[r2SCAN] Pb2Sn2O5Te in I422, 2 GPa: lattice constant a = 5.807 angstrom, cell length c = 9.635 angstrom, density = 8.783 g/cm³, avg. NN distance rNN = 2.333 angstrom, average of the 8 shortest interatomic distances from the Pb site = 2.898 angstrom
[PBEsol] HfSi5N8 in R-3m, on the lattice of GeSi5N8: avg. NN distance rNN = 1.798 angstrom, average of the 6 shortest interatomic distances from the Hf site = 2.039 angstrom
[PET-OMat-S+D3(BJ) (machine-learned potential)] HfSnSSe3 in P3m1, 1.5 GPa: min. optical phonon freq. at Γ (imag. as negative) = 30.94 cm^-1
[PET-OMat-S (machine-learned potential)] TlSe-type In0.5Ga0.5Se, +0.75% (110) biaxial strain: cell volume per atom = 27 A^3/atom
[Stillinger-Weber (force field)] ordered ZnS0.5Se0.5 in P3m1, -1.5% (0001) biaxial strain: E(ε) − E(0) = 4.243 meV atom⁻¹, average in-plane stress (tensile positive) = -2.198 GPa
[PBEsol] CdGeAs4C2 in P-6m2: average DOS within approximately ±0.2 eV of the Fermi level = 0.376 states/eV per atom
[PBE0@PBE] ordered Cd0.25Zn0.75S0.25Se0.75 in R3m: computed Eg^dir = 3.021 eV
[PBE] LiSr3IrO6 in R-3c, +0.5% (0001) biaxial strain: average DOS within approximately ±0.4 eV of the Fermi level = 0.368 states/eV per atom, spin polarization near the Fermi level = -58.92 %, largest local spin magnetic moment μ_spin = 1.093 μ_B